- AgRaLiAs2 [I-4m2], Sb substitutional on As, site fraction 1/10: PBEsol substitution energy E_sub 0.16 eV
- ordered Ge0.0625Si0.9375 [R3], Sb substitutional on Si (site 5 of 7), site fraction 1/30: r2SCAN+SOC substitution energy E_sub 0.67 eV